Calculated properties

HSE06 on r2SCAN geometries predicts that an O atom (bonded to 2 In and 2 Zn; 3.16 Å from the defect) at interstitial H (charge -1; as H on metal; nearest metals In at 1.9 Å, Zn at 1.9 Å, In at 2.3 Å, Ga at 3.1 Å and In at 3.3 Å) in InGaZnO4 in a low-density amorphous state at 4.75 g/cm³ (remark: such values missed their lab check; a learned potential made the glass; usually not the lowest form at this charge; includes a lasting rearrangement of the glass) has a C_Q(¹⁷O) of -3.24 MHz.
r²SCAN gives an O atom (of a hydroxyl; neighbours In at 2.18 Å (which has 6 O), In at 2.22 Å (6 O), In at 2.38 Å (7 O); H at 0.980 Å; 0.98 Å from the defect) at interstitial H (charge +1; as a hydroxyl; nearest metals In at 2.6 Å, In at 2.7 Å, In at 2.7 Å, In at 3.0 Å and Ga at 3.0 Å) in amorphous In-Ga mixed oxide with a molar In-to-Ga ratio of 1:1 (remark: not checked against measurements; a learned potential made the glass; includes a lasting rearrangement of the glass; without the cell's charged background, about 0.2 eV higher per unit of positive charge; with the core hole its sign may differ) an O 1s binding energy shift without final-state effects, relative to the O average in the defect-free film of 1.15 eV and an initial-state O 1s core-level binding energy shift relative to the same atom in the defect-free structure of 0.98 eV.